compound	symmetry	theory	net magnetization [μB/atom]
PtSnS	R3	r2SCAN+rVV10	0.00
tetragonal manganese(II) chloride (MnCl2)	P42/nmc	r2SCAN+U	0.00
orthorhombic BaZnAl	Pnma	LDA	0.00
hexagonal NbVSi	P-62m	r2SCAN	0.42